First-principles data

With B2GP-PLYP-D3(BJ)//ωB97X-D3(BJ), we obtain for the gas-phase electron-impact dissociative ionization e + H2CS → HCS⁺ + H + 2e (remark: not checked against measurements) a thermochemical threshold Eth(0 K) of 11.38 eV. Calculations on the reaction WOCl4* + SiCl3* → WOCl3* + SiCl4* on the Si-terminated tetragonal WSi2(112) surface with r2SCAN+rVV10//rev-vdW-DF2 (remark: this method puts whole depositions too far uphill; the surface itself rearranges) yield a ΔrE for separately adsorbed species of 0.25 eV. With HSE06, we obtain for the point defect Hf_i in baddeleyite-type hafnium dioxide (charge +3, spin 1/2, about C1 symmetry, nucleus: Hf with 7 O at 2.00 to 2.24 Å, 2.92 Å from the atom with the most spin) a spin-up minus spin-down electron count in the atom's Voronoi cell of 0.030 electrons and a d contribution to the site's PAW-sphere spin magnetisation of 0.026 electrons. Calculations on a C atom (bonded to 3 H and C) of intact adsorbed EtOH on bare amorphous InGaZnO4 (coverage 0.86 per nm²) with r2SCAN+rVV10 (remark: one small patch, and a learned potential made the glass) yield a d_C-H of 1.09 Å, an interatomic distance between bonded C atoms of 1.51 Å and a Δz above the uppermost heavy atom of the adsorbate-free surface of 1.3 Å. Calculations on W on Ti's site in TiAl3 (I4/mmm) (rich limits set by the pure elements or spontaneous vacancies, ignoring other compounds) with PBEsol on r2SCAN geometries (remark: not checked against measurements) yield a W impurity formation energy in the Ti-rich limit, referenced to bulk W of 0.73 eV and a W impurity formation energy in the Al-rich limit, referenced to bulk W of -0.88 eV. Calculations on O-doped wurtzite GaN with O on 6.25% of anion sites and charge-compensating vacancies on 2.08% of cation sites (σ = 0, Ga47N45O3 supercell) with PBEsol (remark: the same calculation in r2SCAN+rVV10 missed its lab check) yield an ε∞ (E ⊥ c) of 5.70 and an ε∞ (E ∥ c) of 5.88. With scalar-relativistic LDA, we obtain for an isolated neutral Cu–Ir atom pair (zero of energy at infinitely separated atoms, lowest electronic state obtained) (remark: not checked against measurements) a pair interaction energy at an interatomic distance of 0.35 Å of 7812.5 eV, a pair interaction energy at an interatomic distance of 0.4 Å of 5285.5 eV, a pair interaction energy at an interatomic distance of 0.45 Å of 3705.5 eV, a pair interaction energy at an interatomic distance of 0.5 Å of 2662.6 eV, a pair interaction energy at an interatomic distance of 0.6 Å of 1406.4 eV and a pair interaction energy at an interatomic distance of 0.7 Å of 760.3 eV. With r2SCAN-D4//ωB97X-D3(BJ), we obtain for the reaction CoCl(NH2)(g) + e⁻ → CoCl(g) + NH2⁻(g) (remark: not checked against measurements; an electronic state is unsure) a thermochemical threshold Eth(0 K) of 2.87 eV. With r2SCAN, we obtain for the point defect Ar_i in TiN (titanium mononitride) (Fm-3m) (most stable site, Ar takes a site of N and pushes that atom out, Ar next to 6 N and 6 Ti, host N displaced off the lattice sites) (remark: rough, from a coarse k-mesh) a trace of the relaxation volume tensor of 25.0 Å3. Calculations on HF-adsorbed rutile TiO2(110) (surface density 5.2 HF nm⁻², no preadsorbed species) (cell area 1.15 nm²) with r2SCAN+rVV10 (remark: a rebuilt layer, which a real surface needn't reach; sensitive to the slab's thickness) yield a mean net atomic charge (Bader) before modification, surface O that gains 2 added H neighbours of -1.04 e and a mean net atomic charge (Bader) after modification, surface O with 2 added H neighbours of -1.20 e. With r2SCAN, we obtain for slip by 1/3[-12-10] on (10-10) in SiC (P63mc) (between atomic planes 0.89 Å apart, between its closer planes) (remark: not checked against measurements) a γ_usf with in-plane atomic positions held fixed and relaxation along the plane normal of 4443 mJ/m², a u_max/u_slip on the γ-line, with relaxation only perpendicular to the slip plane of 0.5 and an ideal shear strength (atoms relaxed only normal to the slip plane) of 68.99 GPa. Calculations on rs-AlN with 8.33 cation% Nd (stress-free, Al44Nd4N48 SQS supercell, one configuration) with HSE06 on r2SCAN+rVV10 geometries (remark: the same calculation in r2SCAN+rVV10 missed its lab check) yield an energy relative to the wurtzite phase of 418.7 meV per formula unit.